Simulation summary

SCAN gives GaSc3Y2N6 in P4mm (at 5 GPa) a calculated band gap of 0.60 eV. DFT-HSE06 predicts that Mo2ZrSe4Te2 in Cm (+3% biaxial strain in the (010) plane, other dimensions held) has a calculated band gap of 0.00 eV. revM06 predicts that ScCl3 in P63/m has a calculated band gap of 6.47 eV. DFT-r2SCAN predicts that CaFeIrGe2 in C2 has a calculated band gap of 0.00 eV. M05-2X gives Zn2PbMgSe4 in I-42m a calculated band gap of 3.91 eV. RS-DDH gives TaNa2CsSe3O in Cm (at 2 GPa) a calculated band gap of 4.19 eV. DFT-PBEsol predicts that CsSe3Cl in R3m has a calculated band gap of 1.11 eV. r²SCANh predicts that ScTlO2 in Ima2 has a calculated band gap of 3.62 eV. DD-PBE0 predicts that PtN2O2 in R-3m (+2.4% uniaxial strain along [1-100]) has a calculated band gap of 3.11 eV. DFT-HSE06 gives Pt4ScEu3 in P4/mmm a calculated band gap of 0.00 eV. DFT-HSE06 predicts that IrTiY2Si2 in P-4m2 (on the lattice of Y2TiCoSi2) has a calculated band gap of 0.00 eV. DSH gives C6H8N2 in P21/c a calculated band gap of 5.94 eV. rev-vdW-DF2 gives SbGaS3 in R3m a calculated band gap of 0.42 eV. SCAN gives MoTa4 in I4/m a calculated band gap of 0.00 eV. DFT-HSE06 predicts that Ge2Bi2S5 in P-3m1 (+2.4% biaxial strain in the (0001) plane) has a calculated band gap of 0.79 eV. HSE12 gives V2MnBaK2O8 in P-3m1 (+1% biaxial strain in the (11-20) plane) a calculated band gap of 4.51 eV. DFT-HSE06 gives BAl6P2As5 in Imm2 (+1% biaxial strain in the (001) plane, other dimensions held) a calculated band gap of 1.45 eV. GW (G₀W₀@r²SCAN) gives Zn4Pb4Se7Te in P3m1 (on the lattice of Cd4Zn4Se7Te) a calculated band gap of 0.68 eV. r²SCAN+rVV10 gives VZrS3Se in Pm a calculated band gap of 0.00 eV. DFT-r2SCAN gives Rh8W3Mo in Pm a calculated band gap of 0.00 eV. TASK predicts that VSc2AsO8 in I-4 (+2% uniaxial strain along [001]) has a calculated band gap of 3.35 eV. DFT-HSE06 gives Pb2Tl2KCs in P4mm a calculated band gap of 0.00 eV. SCAN0 gives Cd2STe in Pmc21 a calculated band gap of 2.46 eV. DFT (LDA) gives SnCdAsSb in Cc (-1% uniaxial strain along [001]) a calculated band gap of 0.00 eV. DFT-HSE06 predicts that Zr2ZnFeO6 in R3 has a calculated band gap of 3.00 eV. B1WC predicts that AlCuSTe in Ama2 has a calculated band gap of 0.66 eV. LAK gives Bi2PS2 in C2/m a calculated band gap of 0.64 eV. DFT (LDA) predicts that Ta5VC6 in C2/m (on the lattice of VZr5C6) has a calculated band gap of 0.00 eV. evGW0@r²SCAN gives AlScTe3 in Cmc21 a calculated band gap of 2.03 eV. HSE06+D3(BJ) gives C4N5Se3 in P-1 (+2% biaxial strain in the (001) plane, other dimensions held) a calculated band gap of 0.00 eV. N12-SX gives Y2AsSb in P3m1 (at 1.5 GPa) a calculated band gap of 0.00 eV. DFT-HSE06 gives Pd3Co7Fe2 in Cm a calculated band gap of 0.00 eV.